Simulation summary

Formula; Symmetry; Case; Theory; Remark; Substitutional energy [eV]
SnS2; R-3m; V substituting for Sn (site 2 of 2), 1 in 12; r²SCAN+D3(BJ); -; -0.65
trigonal CsK2ScP2O8; P-3m1; Na_K defect, 1 out of 4; PET-OMat-S (machine-learned potential); -; 0.42
2H-barium nickelate; P63/mmc; Ca_Ba defect, 1 out of 6; HSE; -; 0.83
monoclinic NbSe2Br2; C2/m; Te_Se defect (site 1 of 2), 1 out of 20; HSE06+D3(BJ); doubtful: it includes the strain energy of another functional's geometry; 0.56